Simulation summary

When CaMg5Se6 (space group C2/m, no. 12) (at 8 GPa) is calculated with DFT-HSE06, the calculated energy band gap is 3.23 eV.
When Ca2Pd2Sn (space group Immm) is calculated with WC, the calculated energy band gap is 0.00 eV.
We ran evGW0@PBEsol on Al2S2Te (space group I41md, no. 109) and found that its calculated energy band gap is 4.12 eV.
We ran DFT-PBEsol on TiRuRhAl (space group Imm2) and found that its calculated energy band gap is 0.00 eV.